| crystal | space group | case | theory | single-atom (Einstein) wavenumber (stiffest axis, with all other atoms held) [cm-1] | single-atom (Einstein) wavenumber (middle axis, with all other atoms held) [cm-1] | single-atom (Einstein) wavenumber (softest axis, with all other atoms held) [cm-1] |
|---|---|---|---|---|---|---|
| 3C-SiC | F-43m | O on C's site next to interstitial H, 3C polytype, charge +1, C2v symmetry, atom: the defect's O, with 2 Si and 1 H as neighbours | r2SCAN meta-GGA | 728 | 487 | 325 |